First-principles data

1. C6H4CuN2O10 (C2/c, #15): r2SCAN+rVV10 N_v at 300 K 5.1e+20 cm^-3, separation of the two highest valence bands in the VBM spin channel 0.02 eV, absolute energy difference between the majority- and minority-spin VBMs 0.57 eV
2. CrPTe (P213, #198): r2SCAN N_v at 300 K 3.4e+19 cm^-3, separation of the two highest valence bands in the VBM spin channel 0.26 eV, absolute energy difference between the majority- and minority-spin VBMs 0.26 eV
3. CdV2O10P2 (P21/c, #14): r2SCAN+U N_v at 300 K 5.1e+20 cm^-3, separation of the two highest valence bands in the VBM spin channel 0.00 eV, absolute energy difference between the majority- and minority-spin VBMs 1.51 eV
4. Mg30CrVO32 (P4/mmm): r2SCAN+U N_v at 300 K 5.9e+20 cm^-3, separation of the two highest valence bands in the VBM spin channel 1.74 eV, absolute energy difference between the majority- and minority-spin VBMs 0.92 eV
5. Li8CoO5F (P1): r2SCAN+U N_v at 300 K 8.2e+20 cm^-3, separation of the two highest valence bands in the VBM spin channel 0.08 eV, absolute energy difference between the majority- and minority-spin VBMs 0.00 eV
6. MnCr3O8 (Cmc21): r2SCAN+U N_v at 300 K 2.4e+20 cm^-3, separation of the two highest valence bands in the VBM spin channel 0.00 eV, absolute energy difference between the majority- and minority-spin VBMs 1.17 eV
7. FeK4P2S8 (P-1, #2): r2SCAN+rVV10 N_v at 300 K 4.2e+20 cm^-3, separation of the two highest valence bands in the VBM spin channel 0.02 eV, absolute energy difference between the majority- and minority-spin VBMs 0.66 eV
8. Cr3NiY4O12 (P-1, #2): r2SCAN+U N_v at 300 K 2.8e+20 cm^-3, separation of the two highest valence bands in the VBM spin channel 0.05 eV, absolute energy difference between the majority- and minority-spin VBMs 0.16 eV
9. Co3(C4O4)2(OH)2 (C2/m, #12): r2SCAN N_v at 300 K 1.4e+20 cm^-3, separation of the two highest valence bands in the VBM spin channel 0.25 eV, absolute energy difference between the majority- and minority-spin VBMs 0.31 eV
10. Co3PaO6 (P-1): r2SCAN+U N_v at 300 K 3.6e+19 cm^-3, separation of the two highest valence bands in the VBM spin channel 0.20 eV, absolute energy difference between the majority- and minority-spin VBMs 0.43 eV
11. CrYS3 (Pnma, #62): r2SCAN N_v at 300 K 1.7e+20 cm^-3, separation of the two highest valence bands in the VBM spin channel 0.00 eV, absolute energy difference between the majority- and minority-spin VBMs 0.02 eV
12. K2PaV2O7 (C2/m): r2SCAN+U N_v at 300 K 9e+19 cm^-3, separation of the two highest valence bands in the VBM spin channel 0.28 eV
13. C13H10CuN2O6 (P-1, #2): r2SCAN+rVV10 N_v at 300 K 5.1e+20 cm^-3, separation of the two highest valence bands in the VBM spin channel 0.00 eV, absolute energy difference between the majority- and minority-spin VBMs 0.38 eV
14. MnPb3Br8 (C222, #21): r2SCAN+U+rVV10 N_v at 300 K 9.5e+18 cm^-3, separation of the two highest valence bands in the VBM spin channel 0.48 eV, absolute energy difference between the majority- and minority-spin VBMs 0.07 eV
15. MoSrTlF6 (P-31c, #163): r2SCAN+U N_v at 300 K 1.9e+20 cm^-3, separation of the two highest valence bands in the VBM spin channel 0.02 eV, absolute energy difference between the majority- and minority-spin VBMs 1.51 eV
16. LiCaMoF6 (P42nm): r2SCAN+U N_v at 300 K 2.1e+21 cm^-3, separation of the two highest valence bands in the VBM spin channel 0.00 eV, absolute energy difference between the majority- and minority-spin VBMs 2.88 eV
17. U3PaTl3S8 (R-3m, #166): r2SCAN+rVV10 N_v at 300 K 1.7e+19 cm^-3, separation of the two highest valence bands in the VBM spin channel 0.05 eV, absolute energy difference between the majority- and minority-spin VBMs 2.06 eV
18. SrCaMnF6 (P312): r2SCAN+U N_v at 300 K 1e+21 cm^-3, separation of the two highest valence bands in the VBM spin channel 0.00 eV, absolute energy difference between the majority- and minority-spin VBMs 2.60 eV
19. AgCm2Cl8 (C2/m, #12): r2SCAN+rVV10 N_v at 300 K 2.8e+20 cm^-3, separation of the two highest valence bands in the VBM spin channel 0.49 eV, absolute energy difference between the majority- and minority-spin VBMs 0.30 eV
20. NaGd3Ti2Sb2O14 (C2/m): r2SCAN N_v at 300 K 6.9e+19 cm^-3, separation of the two highest valence bands in the VBM spin channel 0.04 eV, absolute energy difference between the majority- and minority-spin VBMs 0.20 eV
21. BiGdCa2O6 (R3, #146): r2SCAN N_v at 300 K 5.1e+20 cm^-3, separation of the two highest valence bands in the VBM spin channel 0.02 eV, absolute energy difference between the majority- and minority-spin VBMs 0.22 eV
22. CsTc(SO4)2 (P-3): r2SCAN N_v at 300 K 6.8e+20 cm^-3, absolute energy difference between the majority- and minority-spin VBMs 0.76 eV
23. YbTlCs2F6 (Fm-3m, #225): r2SCAN N_v at 300 K 1.2e+20 cm^-3, separation of the two highest valence bands in the VBM spin channel 0.12 eV, absolute energy difference between the majority- and minority-spin VBMs 0.29 eV
24. ReCs4O5 (I4, #79): r2SCAN+rVV10 N_v at 300 K 2.3e+20 cm^-3, separation of the two highest valence bands in the VBM spin channel 2.56 eV, absolute energy difference between the majority- and minority-spin VBMs 2.34 eV
25. ScNiAgF6 (P-31c, #163): r2SCAN+U N_v at 300 K 2.5e+21 cm^-3, separation of the two highest valence bands in the VBM spin channel 0.00 eV, absolute energy difference between the majority- and minority-spin VBMs 0.02 eV
26. nickel niobate (P-1, #2): r2SCAN+U N_v at 300 K 5e+20 cm^-3, separation of the two highest valence bands in the VBM spin channel 0.19 eV, absolute energy difference between the majority- and minority-spin VBMs 0.17 eV
27. Fe3O2F2 (Pmma, #51): r2SCAN+U N_v at 300 K 5.1e+20 cm^-3, separation of the two highest valence bands in the VBM spin channel 0.02 eV, absolute energy difference between the majority- and minority-spin VBMs 0.28 eV
28. VSnKCl6 (P312, #149): r2SCAN+U+rVV10 N_v at 300 K 6.2e+19 cm^-3, separation of the two highest valence bands in the VBM spin channel 0.76 eV, absolute energy difference between the majority- and minority-spin VBMs 0.51 eV
29. Na2NiFeF7 (Imma): r2SCAN+U N_v at 300 K 3.5e+20 cm^-3, separation of the two highest valence bands in the VBM spin channel 0.56 eV, absolute energy difference between the majority- and minority-spin VBMs 0.17 eV
30. UAg2Tl2S4 (C2/m, #12): r2SCAN N_v at 300 K 1.4e+20 cm^-3, separation of the two highest valence bands in the VBM spin channel 0.25 eV, absolute energy difference between the majority- and minority-spin VBMs 0.81 eV
31. UKRb2Cl8 (P2/m, #10): r2SCAN+U N_v at 300 K 8e+20 cm^-3, separation of the two highest valence bands in the VBM spin channel 0.07 eV, absolute energy difference between the majority- and minority-spin VBMs 0.01 eV
32. chromium vanadate (C2/m, #12): r2SCAN+U N_v at 300 K 3.6e+19 cm^-3, separation of the two highest valence bands in the VBM spin channel 0.22 eV, absolute energy difference between the majority- and minority-spin VBMs 1.51 eV